{"compound": "rutile-phase TiO2 containing 1 Dy in place of Ti and 1 F in place of O per 8 formula units", "system": "lowest-energy configuration found, relaxed at zero stress, space group Cm, ideal rutile axes a ≤ b, single domain, clamped, 0 K", "method": "r²SCAN+rVV10 with PBEsol's Born charges and ε∞", "remark": "this method missed its lab check; undoped rutile TiO2 comes out much too soft", "mean static relative permittivity": 66.9, "static dielectric constant ε_0 in the a direction": 69.1, "total (electronic + ionic) dielectric constant along b": 69.1, "static dielectric constant along c": 62.6}
{"compound": "polar orthorhombic (Pca21) Hf0.5Zr0.5O2 with Al on 6.25% of the cation sites, Si on 3.12% of the cation sites and compensating vacancies on 1.56% of the O sites", "system": "stress-free, one quasi-random Zr15Hf14Al2SiO63 cell", "method": "HSE06 hybrid DFT", "remark": "the polar phase is strongly distorted", "ε_r^S (static, mean)": 27.4, "ε_11^S (static, a = long axis)": 19.5, "ε_b at fixed strain (static)": 27.8, "polar-axis (c) static dielectric constant, strain-clamped": 35.0}
{"compound": "perovskite-type BaZrO3", "system": "single-domain (111) film, -2% epitaxial strain, P-1 phase, pseudocubic setting a ≤ b ≤ c, T = 0 K, fixed strain", "method": "DFT-LDA", "remark": "not checked against measurements", "mean static relative permittivity": 40.6, "static out-of-plane permittivity": 42.0, "static dielectric constant ε_0 in the a direction": 40.9, "total (electronic + ionic) dielectric constant along b": 41.2, "static dielectric constant along c": 39.8}
{"compound": "silicon-doped Hf0.5Zr0.5O2 in the polar Pca2_1 phase, Si on 6.25% of cation sites", "system": "(001) film, in-plane biaxial strain -3%, a single quasi-random Hf15Zr15Si2O64 configuration", "method": "r2SCAN meta-GGA", "remark": "not checked against measurements", "ε_r^S (static, mean)": 22.3, "out-of-plane static relative permittivity of the film, strain-clamped": 25.3, "mean electronic dielectric constant": 4.82, "ε_11^S (static, a = long axis)": 19.6, "ε_b at fixed strain (static)": 22.0, "polar-axis (c) static dielectric constant, strain-clamped": 25.3}
{"compound": "Gd,Nb-codoped polar orthorhombic HfO2 (Pca2₁) with 3.12% Gd and 3.12% Nb on the cation sites", "system": "fully relaxed, single Hf30GdNbO64 SQS", "method": "r2SCAN meta-GGA", "ε_r^S (static, mean)": 22.4, "ε_11^S (static, a = long axis)": 19.8, "ε_b at fixed strain (static)": 24.5, "polar-axis (c) static dielectric constant, strain-clamped": 22.9}
{"compound": "monoclinic (P21/c) Hf0.5Zr0.5O2 with Zn on 3.12% of the cation sites and compensating vacancies on 1.56% of the O sites", "system": "clamped to the polar phase's (001) plane at 0% biaxial strain, in its own lowest orientation, one quasi-random Zr16Hf15ZnO63 cell", "method": "r²SCAN+rVV10", "remark": "not checked against measurements", "ε_r^S (static, mean)": 18.4, "static κ normal to the film at fixed strain, long axis out-of-plane, 2-fold axis in-plane": 15.6, "mean electronic dielectric constant": 4.72, "minimum principal value of the static relative permittivity tensor at fixed strain": 15.3, "middle eigenvalue of the static dielectric tensor at fixed strain": 19.7, "largest principal static dielectric constant at fixed strain": 20.2}
{"compound": "Pca2_1 ZrO2:(Al,Y) with 6.25% Al and 6.25% Y on the cation sublattice and 3.12% charge-compensating V_O on the O sublattice", "system": "fully relaxed, single Zr28Al2Y2O62 SQS", "method": "r²SCAN+rVV10", "remark": "a more distorted form of the stress-free polar phase is lower", "ε_r^S (static, mean)": 25.1, "ε_11^S (static, a = long axis)": 19.9, "ε_b at fixed strain (static)": 26.9, "polar-axis (c) static dielectric constant, strain-clamped": 28.6}
{"compound": "cerium-doped HfO2 in the polar Pca2_1 phase, Ce on 6.25% of cation sites", "system": "(111) film, in-plane biaxial strain +3%, a single quasi-random Hf30Ce2O64 configuration", "method": "DFT-LDA", "remark": "not checked against measurements", "ε_r^S (static, mean)": 26.6, "out-of-plane static relative permittivity of the film, strain-clamped": 24.5, "mean electronic dielectric constant": 5.32, "ε_11^S (static, a = long axis)": 22.1, "ε_b at fixed strain (static)": 29.3, "polar-axis (c) static dielectric constant, strain-clamped": 28.4}
{"compound": "a (100) superlattice of rutile TiO2 and SnO2", "system": "5 and 1 cation planes in turn, stress-free, space group P2/m, the ideal rutile cell's axes, single domain at 0 K and fixed strain", "method": "r²SCAN+rVV10 with PBEsol's Born charges and ε∞", "remark": "this method missed its lab check; the rutile cell can't hold a distortion that may lower it; functionals disagree on whether it's polar; undoped rutile TiO2 comes out much too soft", "mean static relative permittivity": 790, "static dielectric constant perpendicular to the layers": 58.9, "static dielectric constant ε_0 in the a direction": 58.9, "total (electronic + ionic) dielectric constant along b": 119, "static dielectric constant along c": 2200}
{"compound": "rutile-type TiO2 with 2 substitutional Al on the Ti sublattice and 1 vacancy on the O sublattice per 16-formula-unit cell", "system": "film orientation: (101), biaxial strain: -2%, configuration: lowest-energy found, space group: P1, axes: ideal rutile, single domain, T: 0 K, strain fixed", "method": "DFT-LDA", "remark": "the same calculation in r2SCAN+rVV10 missed its lab check; the rutile cell can't hold a distortion that may lower it; functionals disagree over twofold along one direction; for one orientation of the dopants; the cell is polar, so this may be a frozen ferroelectric's response; undoped rutile TiO2 comes out much too soft", "mean static relative permittivity": 120, "static out-of-plane permittivity": 205, "static dielectric constant ε_0 in the a direction": 69.5, "total (electronic + ionic) dielectric constant along b": 64.7, "static dielectric constant along c": 226}
{"compound": "tetragonal (P42/nmc) HfO2 with Mg on 3.12% of the cation sites and compensating vacancies on 1.56% of the O sites", "system": "clamped to the polar phase's (111) plane at +2% biaxial strain, in its own lowest orientation, one quasi-random Hf31MgO63 cell", "method": "DFT-LDA", "remark": "the same calculation in r2SCAN+rVV10 missed its lab check; the tetragonal cell is distorted, and is tetragonal only on average; linear only in small fields", "ε_r^S (static, mean)": 30.3, "zero-frequency out-of-plane permittivity, strain-clamped, with the fourfold axis roughly 55° from the film normal": 26.6, "minimum principal value of the static relative permittivity tensor at fixed strain": 18.8, "middle eigenvalue of the static dielectric tensor at fixed strain": 28.0, "largest principal static dielectric constant at fixed strain": 44.2}
{"compound": "monoclinic (P21/c) Hf0.5Zr0.5O2", "system": "clamped to the polar phase's (011) plane at -2% biaxial strain, in its own lowest orientation, one quasi-random Hf16Zr16O64 cell", "method": "DFT-LDA", "remark": "not checked against measurements", "ε_r^S (static, mean)": 20.1, "static permittivity normal to the film (at fixed strain, with its long axis at about 45° to the film's normal, its twofold axis in the film's plane and the normal within its acute angle)": 18.2, "mean electronic dielectric constant": 5.12, "minimum principal value of the static relative permittivity tensor at fixed strain": 15.9, "middle eigenvalue of the static dielectric tensor at fixed strain": 20.4, "largest principal static dielectric constant at fixed strain": 24.1}